crystal  symmetry  theory  calculated band gap E$_{g}$ [eV]
PtLiSe  No. 216  r2SCAN+rVV10  0.00